DFT results

Task: estimate the HSE result for the magnesium–fluorine complex (Mg_Ti–F_O) in tetragonal SrTiO3 (charge 0, spin 1/2, on the O site with 4 Sr and 2 Ti at a mean 2.49 Å, about C1 symmetry, nucleus: Sr with 11 O at 2.61 to 2.92 Å and 1 F at 2.97 Å, 2.72 Å from the atom with the most spin) (remark: this charge is never the stable one; some of the distortion may be the host's own; the isotropic part lacks core polarization).
Answer: ⁸⁷Sr Fermi contact constant a 3.48 MHz and dipolar hyperfine coupling constant T of ⁸⁷Sr (A∥ = a_iso + 2T) -0.43 MHz